Calculated properties

formula; space group; case; method; result; experiment
monoclinic Cl2H4K3Rb3; C2; -; HISS; mean electron mass 0.62 electron masses; -
monoclinic O4Ru; C2/c; -2% biaxial strain in the (001) plane; HSE06+D3; "lattice constant a 9.215 Å; lattice constant b 4.426 Å; lattice constant c 8.677 Å; density 3.451 g/cm³; mean distance to the nearest neighbour 1.670 Å; shortest distance from O to its first shell of neighbours 1.669 Å"; unstrained O4Ru (monoclinic, C2/c): density 3.29 g/cm³ (298 K)
monoclinic Cu6S4Se3TeV2; Cm; +1% biaxial strain in the (001) plane; r²SCAN; "lattice constant a 13.44 Å; lattice constant b 8.054 Å; lattice constant c 7.637 Å; density 4.761 g/cm³; mean distance to the nearest neighbour 2.281 Å; shortest distance from Se to its first shell of neighbours 2.337 Å"; -
trigonal C3Ge2S3SiZn3; P31c; -; PET-OMat-S (machine-learned potential); "transverse speed of sound in a polycrystal 3.946 km/s; elastic Debye temperature 526.4 K"; -